RPBE ΔSCF on r2SCAN+rVV10 geometries run on clean Cu(111) surface, surface Cu atom (bonded to 9 Cu, and to Si and I of the adsorbate; level with the adsorbate-free surface's top heavy atom) beside reacted SiH2I2 (split into H2ISi (on Cu) and I (on Cu)), surface coverage 1.14 nm⁻² (remark: its lab check passed, but had no case like this; other products may be lower) finished: core-level Cu 2p3/2 binding energy (from the Fermi level, calibrated to one measured line) = 933.15 eV, core-level Cu 2p3/2 binding-energy shift (relative to the substrate's own line) = 0.34 eV